First-principles data

With HSE06 ΔSCF on r²SCAN+rVV10 geometries, we obtain for a surface In atom (bonded to 4 O, and to Cl of the adsorbate; 1.1 Å below the adsorbate-free surface's top heavy atom) beside intact adsorbed GaCl3 on clean a-InGaZnO₄ slab (θ = 0.86 nm⁻²) (remark: its lab check passed, but had no case like this; one small patch, and a learned potential made the glass; partly dissociated, with a bond stretched by over 18%; its calibration, in a metal, may not carry over) an In 3d5/2 core-electron binding energy (CEBE) from the adsorbate-free substrate's vacuum level on a scale anchored to one measured line of 450.55 eV.